DFT results

Compound & Case & Method & Remark & Result \\
\hline
reaction Mo(C$_6$H$_6$)(CO)$_3$* → Mo(cyclo[CCHCHCHCHCH])(CO)$_3$* + H* on Mo(110) precovered with 9.1 CO per nm² & lateral cell area: 1.75 nm² & optB88-vdW//rev-vdW-DF2 & the same calculation in rev-vdW-DF2 missed its lab check on clean surfaces' barriers; the barrier may be too high, as the path starts above the reactants' lowest state & activation barrier from the adsorbed reactant 2.98 eV \\
the reaction Mo(C6H6)2* → Mo(cyclo[CCHCHCHCHCH])(C6H6)* + H* on Si-terminated tetragonal MoSi2(112) precovered with 4.8 H per nm² & 1.65 nm² cell & rev-vdW-DF2 & this method missed its lab check on clean surfaces' barriers; the surface itself rearranges & activation barrier from the adsorbed reactant 1.22 eV \\
the reaction SiH2Cl2* → SiH2Cl* + Cl* on Si-terminated CoSi2(111) precovered with 2.7 Me-amd per nm² & 1.49 nm² cell, Me-amd: N,N'-dimethylacetamidinate & rev-vdW-DF2 & this method missed its lab check on clean surfaces' barriers; the layer has a lower arrangement that the search missed; the barrier may be too low, as DFT didn't follow the whole path & activation barrier from the adsorbed reactant 0.19 eV \\
reaction Cu(dmap)2* → Cu(dmap)* + dmap* on Al/Cu-terminated θ-CuAl2(101) & dmap: 1-dimethylamino-2-propoxide & optB88-vdW//rev-vdW-DF2 & the same calculation in rev-vdW-DF2 missed its lab check; a bond is so stretched that an adsorbate may be little more than its pieces; it probably has a faster way to split & activation barrier from the adsorbed reactant 0.21 eV \\
the reaction AlHCl2* → AlCl2* + H* on Al/Ru-terminated RuAl(110) & - & rev-vdW-DF2 & this method missed its lab check; the top lies below the separated reactants or products & activation barrier from the adsorbed reactant 0.03 eV; energy of the transition state relative to the gas-phase reactant -2.89 eV \\
AlH(CH$_3$)$_2$* → AlH(CH$_3$)* + CH$_3$* on Cp-precovered (3.0 nm⁻²) Al/Sc-terminated Al$_3$Sc(111) & lateral cell area: 2.03 nm² & rev-vdW-DF2 & this method missed its lab check on clean surfaces' barriers; the surface itself rearranges; may include a further rebuilding of the surface & activation barrier from the adsorbed reactant 0.69 eV; reverse activation barrier from the separately adsorbed products 0.94 eV; energy of the transition state relative to the gas-phase reactant -0.59 eV \\
H scission step AlH$_2$(N(CH$_3$)$_3$)* → AlH(N(CH$_3$)$_3$)* + H* on the (111) facet of Pt & - & optB88-vdW//rev-vdW-DF2 & the same calculation in rev-vdW-DF2 missed its lab check; a pose with a barely broken bond is lower; the path may rise further; only an estimate, as no saddle converged & activation barrier from the adsorbed reactant 0.17 eV \\
N$_2$H$_4$* → NH$_2$NH* + H* on Ru(10$\bar{1}$5) precovered with 8.9 O/nm² & lateral cell area: 1.35 nm² & r2SCAN+rVV10//rev-vdW-DF2 & the same calculation in rev-vdW-DF2 missed its lab check on clean surfaces' barriers; the layer rearranges into a higher form than its reference, and a lower one may exist; the search may have missed a lower arrangement of the layer & activation barrier from the adsorbed reactant 1.44 eV; reverse activation barrier from the separately adsorbed products 0.74 eV; energy of the transition state less that on the clean surface, both relative to the gas 0.54 eV \\
the reaction CH3CH2I* → C2H5* + I* on Rh(111) precovered with 1.9 (EtCp) per nm² & 1.57 nm² cell & rev-vdW-DF2 & this method missed its lab check on clean surfaces' barriers & activation barrier from the adsorbed reactant 0.36 eV; reverse activation barrier from the separately adsorbed products 1.58 eV \\
the reaction SiCl2SiCl3* → SiCl3* + SiCl2* on Ni/Si-terminated NiSi(010) (axes b < a < c) & - & optB88-vdW//rev-vdW-DF2 & the same calculation in rev-vdW-DF2 missed its lab check; the saddle has no imaginary mode on a rigid slab & activation barrier from the adsorbed reactant 0.39 eV \\
hydrogen transfer from cyclo[C(CH$_2$)CCHCHCH]* to the Si-terminated ZrSi$_2$(021) surface (axes c < a < b), giving cyclo[C(CH)CCHCHCH]* + H* & - & RPBE//rev-vdW-DF2 & the barrier may be far too high, as the path may not begin at the reactant's lowest pose & activation barrier from the adsorbed reactant 0.97 eV \\
reaction Al(CH3CH(CH2)CH3)(Me-amd)* → Al(CH3CH(CH2)CH3)* + Me-amd* on Al/Cu-terminated η2-CuAl(001) (axes b < c < a) & Me-amd: N,N'-dimethylacetamidinate & optB88-vdW//rev-vdW-DF2 & the same calculation in rev-vdW-DF2 missed its lab check; a much lower path may exist & activation barrier from the adsorbed reactant 1.12 eV \\